Neutral V_K (14-fold site) in orthorhombic K5AgO2Cl2 (Cmmm, orthorhombic) (cell size N_atoms = 30) was studied in r2SCAN, where its total spin magnetic moment of the cell equals 1 μ_B and its maximum site-projected spin moment equals 0.182 μ_B. Within AM05, neutral As_i in orthorhombic CrAsSe (Pca2_1, orthorhombic) (cell size N_atoms = 24) is found to have a total spin magnetic moment of the cell of 21 μ_B and a maximum site-projected spin moment of 2.919 μ_B.